Simulation summary

- β-Si₃N₄(0001) carrying 6.0 nm⁻² NH₂ and 6.0 nm⁻² NH, NH₂-to-Cl exchanged at 4.0 nm⁻², one impact of a neutral 25 eV Ar atom, perpendicular incidence, aimed 0.1 Å off the highest Si atom, path 0.53 Å from H (0.8 Å above the top) and 0.93 Å from N (at the top), substrate at 0 K, depths from the host's highest atom, positive downward, negative above: r2SCAN molecular dynamics (remark: the total energy wasn't well conserved; one trajectory, not a mean) instantaneous slab kinetic energy (t = 187 fs) 7.70 eV, instantaneous slab kinetic energy (t = 227.6 fs) 6.00 eV
- clean α-quartz SiO₂(0001) closed with siloxane bridges, one impact of a neutral 25 eV Ar atom, incident along the normal, aimed at a point 0.1 Å from the highest Si atom, on a line that passes 1.57 Å from O at the top and 1.51 Å from O 0.1 Å below the top, slab at 0 K, depths below the host's highest atom, negative above it: r2SCAN molecular dynamics (remark: one trajectory, not a mean) instantaneous slab kinetic energy (t = 57.5 fs) 10.42 eV, instantaneous slab kinetic energy (t = 74 fs) 11.12 eV, instantaneous slab kinetic energy (t = 115.4 fs) 7.67 eV, instantaneous slab kinetic energy (t = 530.5 fs) 2.87 eV
- F-Si(100)(2×1) with one Si-F bond on each dimer atom, one impact of a neutral 15 eV Ar atom, 0° incidence, aimed 0.1 Å from the midpoint of the widest opening between the uppermost atoms, line of flight 1.89 Å from a Si atom lying 1.2 Å beneath the top and 0.15 Å from another Si atom lying 2.5 Å beneath the top, T_slab = 0 K, depths below the topmost host atom (negative above): r2SCAN molecular dynamics (remark: one trajectory, not a mean) instantaneous slab kinetic energy (t = 49.1 fs) 0.82 eV, instantaneous slab kinetic energy (t = 53.9 fs) 1.87 eV, instantaneous slab kinetic energy (t = 155.6 fs) 3.17 eV, instantaneous slab kinetic energy (t = 281.6 fs) 3.47 eV, instantaneous slab kinetic energy (t = 386.6 fs) 2.19 eV, instantaneous slab kinetic energy (t = 476.6 fs) 3.90 eV
- fluorinated monoclinic HfO2(-111), with 18.3 F per nm², one impact of a neutral 25 eV Ne atom, incident along the normal, aimed at a point 0.1 Å from the highest Hf atom, on a line that passes 0.54 Å from F 1.8 Å above the top and 0.10 Å from Hf at the top, slab at 0 K, depths below the host's highest atom, negative above it: r2SCAN molecular dynamics (remark: one trajectory, not a mean) instantaneous slab kinetic energy (t = 33.5 fs) 10.33 eV, instantaneous slab kinetic energy (t = 43 fs) 13.43 eV, instantaneous slab kinetic energy (t = 62.9 fs) 9.76 eV, instantaneous slab kinetic energy (t = 92.2 fs) 7.85 eV, instantaneous slab kinetic energy (t = 121.9 fs) 7.90 eV, instantaneous slab kinetic energy (t = 141.5 fs) 6.97 eV